Simulation summary

* Y7TaIr6Au2 [I4/mmm], middle pair: HISS (remark: doubtful: it includes the strain energy of another functional's geometry) defect–defect interaction energy (negative if attractive) 0.089 eV
* Sc₅Ru₄In [P4/mmm, tetragonal]: r2SCAN+SOC DOS near EF (about ±0.2 eV) 0.552 states/eV per atom
* VW [Pm-3m], neutral B interstitial, 32-atom cell, W-rich: r2SCAN defect formation enthalpy ΔHf 0.81 eV
* La₂Au₆Al [P-3m1, trigonal], neutral Au self-interstitial (Auᵢ), 27-atom cell, from the pure elements: rMS-RPBEl (remark: doubtful: it includes the strain energy of another functional's geometry) defect formation enthalpy ΔHf 0.53 eV
* SrGa₅ [P6/mmm, hexagonal], (11-20) facet, 11.4 Å film: optPBE-vdW (remark: doubtful: it includes the strain energy of another functional's geometry) surface energy 0.69 J m⁻²
* stannite Cu₂HgSnTe₄, Ge substituting for Sn (GeSn), 1 in 4: r2SCAN substitution energy 0.39 eV
* ordered Ga₀.₄Al₀.₆As₀.₈Sb₀.₂ [Imm2, orthorhombic], (010) facet, 4.1 Å film: r2SCAN surface energy 0.61 J m⁻²
* Al₄SbTe₃ [I4/mmm, tetragonal]: r2SCAN formation energy from the elements -0.18 eV/atom
* ordered CdS₀.₂Se₀.₈ [I-4, tetragonal], (100) facet, 4.8 Å film: PBEsol calculated band gap 1.57 eV
* Mg₆S₅Se [C2/m, monoclinic], (010) facet, 11.1 Å film: PBEsol calculated smallest direct gap 1.663 eV
* KCaAs [P4/nmm], (100) surface, 10.1 Å film: PET-OMAD-S (machine-learned potential) surface energy 0.46 J m⁻²
* Co₇P₄ [P-6m2, hexagonal], neutral Co antisite on the P site (CoP) (9-fold site), 33-atom cell: HSE06 DOS near EF (about ±0.4 eV) 0.230 states/eV per atom, spin polarization ratio near the Fermi energy 9.24 %, net spin magnetic moment per cell 22.11 Bohr magnetons, maximum site-projected spin moment 2.363 Bohr magnetons
* Ti₆C₃O₂ [C2/m, monoclinic]: PBEsol (remark: without LO-TO splitting) highest Γ-point phonon frequency 726 1/cm
* Fe₂Ge, film with its surfaces parallel to the (10-10) planes, about 11 Å thick, with Co for the outermost Fe: PBEsol ⟨dNN⟩ 2.396 Å, vertical distance between the top and bottom atoms 9.963 Å, separation between a replacement atom and the closest atom in the rest of the thin film 2.348 Å
* CuAu2Te4 [C2/m], (110) surface, 7.9 Å film: r2SCAN E_vac − EF 5.00 eV
* BaV2CoO8 [P-3], (10-10) surface, 13.4 Å film: r2SCAN (remark: doubtful: the cells may be in different spin or electronic states, so their differences needn't come from the stated change) surface energy 0.31 J m⁻²